CaCu5-type SrCu5 (space group P6/mmm, no. 191) was studied in PBEsol + Boltzmann transport (remark: the same calculation in r2SCAN missed its lab check), where its phonon-limited resistivity at 295 K (along a) equals 13.2 μΩ cm, its phonon-limited resistivity at 295 K (along c) equals 7.35 μΩ cm and its phonon-limited resistivity at 295 K (averaged over directions) equals 10.4 μΩ cm.

Within RPBE + Boltzmann transport with electron-phonon scattering, B2 YAg (remark: the same calculation in r2SCAN missed its lab check) is found to have a phonon-limited resistivity at 295 K of 16.4 μΩ cm and an electron mean free path at 295 K, as ρλ over the phonon-limited resistivity of 8.10 nm.